{"compound": "rhombohedral Y3Cu2Ga7", "space_group": "R-3m", "system": "neutral interstitial B (B_i), 48-atom simulation cell, with respect to the elemental phases", "method": "SOGGA", "remark": "doubtful: it includes the strain energy of another functional's geometry", "formation enthalpy [eV]": 2.0}
{"compound": "orthorhombic Cu2ZnGeS2Se2", "space_group": "Pmn2_1", "method": "WC", "formation energy [eV atom⁻¹]": -0.4}
{"compound": "tetragonal ScMnGe", "space_group": "P4/nmm", "system": "(001) face, 20.2 Å thick film", "method": "DFT (LDA)", "vacuum work function [eV]": 3.3}
{"compound": "monoclinic PbCdSn2Te4", "space_group": "C2/m", "system": "(010) face, 6.6 Å thick film", "method": "r2SCAN+rVV10", "calculated band gap Eg [eV]": 0.0}
{"compound": "tetragonal CoIn5", "space_group": "I4/mcm", "system": "substitutional Ni impurity at the Co site (NiCo), on 1 of 4 sublattice sites", "method": "DFT-r2SCAN", "lattice constant a [Å]": 6.978, "cell length c [Å]": 10.76, "mean distance between the dopant and its 10 nearest neighbours [Å]": 2.854, "change in average atomic volume [%]": -0.219}
{"compound": "monoclinic Ca3Ir2Si4", "space_group": "C2/m", "system": "substitutional Ta impurity at the Ca site (TaCa) (8-fold site), on 1 of 9 sublattice sites", "method": "r2SCAN+rVV10", "electronic density of states near the Fermi level (within about 0.4 eV) [states/eV per atom]": 0.393}
{"compound": "MgCd5Te6", "space_group": "Cm", "system": "(010) surface, 20.6 Å film", "method": "MACE-MPA-0 (machine-learned potential)", "E_surf [J/m²]": 0.2}
{"compound": "tetragonal V3B2", "space_group": "P4/mbm", "system": "(100) face, 11.4 Å thick film", "method": "DFT (LDA)", "remark": "doubtful: it includes the strain energy of another functional's geometry", "E_surf [J/m²]": 4.5}